Simulation summary

When a surface Hf atom (bonded to 4 O, and to N of the adsorbate; 0.6 Å below the adsorbate-free surface's top heavy atom) beside intact adsorbed SiMe3(NMe2) on clean monoclinic HfO₂(001) slab (adsorbed at an areal density of 0.95/nm²) is calculated with PBEsol ΔSCF on r2SCAN+rVV10 geometries (remark: its lab check passed, but had no case like this; the surface is metastable, as it has a lower form; a bond of the surface opens; less sure for a transition metal in a compound), the core-level Hf 4f7/2 binding-energy shift (relative to the substrate's own line) is 0.04 eV.